Formula  Symmetry  System  Functional  Remark  Result  measured
Ti2V2C3N  R-3m  (11-20) facet, 5.9 Å thick film  DFT-r2SCAN  -  surface formation energy 3.3 J/m2  -
Zr4Co4AlGa  C2/m  -  PET-OMat-S (machine-learned potential)  -  polycrystalline shear wave velocity 2.412 km s⁻¹; Θ_D (elastic) 320.8 K  -
TiCr2  Fd-3m  substitutional calcium on the titanium site, 1 of 8 replaced  DFT-r2SCAN  -  substitution energy 4.2 eV  -
yttrium orthoaluminate  Pnma  substitutional arsenic on the aluminum site, 1 of 8 replaced  AM05  doubtful: it includes the strain energy of another functional's geometry  substitution energy 6.8 eV  -
Zr4Os  P-1  -  DFT-HSE06  -  DOS within ~0.4 eV of E_F 0.840 states/eV per atom  -
HfNi5  F-43m  -  DFT-PBEsol  -  DOS within ~0.4 eV of E_F 1.306 states/eV per atom; spin polarization ratio near the Fermi energy -7.84 %; G_H 101.7 GPa; VRH-averaged elastic modulus E 263.4 GPa; C11 335.7 GPa; C12 153.8 GPa  -
LaPd4P2  P4_2/mnm  substitutional tellurium on the phosphorus site, 1 of 8 replaced  DFT-HSE06  -  DOS within ~0.4 eV of E_F 0.426 states/eV per atom  -
Pd7Cu5  -  (100) surface slab, film thickness ca. 7 Å, Miller–Bravais indices {10-10} in the underlying hexagonal lattice  DFT-HSE06  -  calculated band-gap energy 0.0 eV  -
AgAlS2  R-3m  -  DFT-PBEsol  -  calculated lowest direct band-gap energy E_dir 2.199 eV  AgAlS2 (chalcopyrite, I-42d): band gap = 3.13 eV
WRh3  P6_3/mmc  (10-11) facet, 15.9 Å thick film  r²SCAN+SOC  -  calculated band-gap energy 0.0 eV  -
copper molybdate-III  -  (010) facet, 4.8 Å thick film  PBEsol+SOC  not the ground state  net magnetization 0.2 μ_B/atom  -
VSnS2Se2  Pm  -  r²SCAN+D3(BJ)  -  DOS within ~0.2 eV of E_F 0.402 states/eV per atom; spin polarization ratio near the Fermi energy 70.40 %; maximum local spin moment 1.333 μB  -
MgTi2Mo  P4/mmm  (110) facet, 4.5 Å thick film  WC  doubtful: it includes the strain energy of another functional's geometry  surface formation energy 1.9 J/m2  -
Co3NiCu2  P-6m2  (11-20) surface, 6.2 Å film  HISS  doubtful: the cells may be in different spin or electronic states, so their differences needn't come from the stated change  DOS within ~0.2 eV of E_F 0.210 states/eV per atom; spin polarization ratio near the Fermi energy -8.92 %  -
Ba2RuAlO6  Fm-3m  neutral oxygen vacancy, 30-atom host supercell, chemical potentials taken from the elemental phases  DFT-r2SCAN  not the ground state; doubtful: two programs disagree under PBEsol  formation energy E_f 3.7 eV  -
In4AlP3As2  Imm2  neutral phosphorus vacancy (next to 2 Al and 2 In), 30 atoms per supercell  DFT-r2SCAN  -  average outward relaxation of the first-neighbor shell around the defect -0.088 angstrom; maximum host-atom displacement 0.493 angstrom  -
perovskite NaOsO3  -  (100) facet, 10.7 Å thick film  MACE-MPA-0 (machine-learned potential)  -  surface formation energy 1.0 J/m2  -
LiInI4O12  -  freestanding sheet  DFT-r2SCAN  -  ionisation energy 7.3 eV  -
Zr3O  R-3c  substitutional tungsten on the zirconium site, 16.7% W-doped  DFT-PBEsol  -  DOS within ~0.4 eV of E_F 0.690 states/eV per atom  -
CsK3V4N8  P-4m2  -  DFT-r2SCAN  -  heat of formation -1.0 eV per atom  -
Fe2CoNi5  Pbam  neutral nickel vacancy (site 3 of 3), 32-atom host supercell, chemical potentials taken from the elemental phases  SOGGA  doubtful: it includes the strain energy of another functional's geometry  formation energy E_f 2.3 eV  -
Sr4Hf3ZrO12  P-1  substitutional phosphorus on the oxygen site (site 6 of 6), 1 of 24 replaced  DFT-r2SCAN  doubtful: two programs disagree under PBEsol  substitution energy 7.9 eV  -
Ag2HgSiS4  Pmn2_1  substitutional indium on the mercury site, 1 of 4 replaced  DFT-HSE06  -  calculated widest band gap in the vicinity of the Fermi level 1.345 eV; calculated ε(lowest unoccupied) − ε(highest occupied) 0.000 eV  -
Ca3HfZr2N6  C2/m  -  DFT-r2SCAN  -  hole effective mass (harmonic mean over directions) 0.407 m₀  -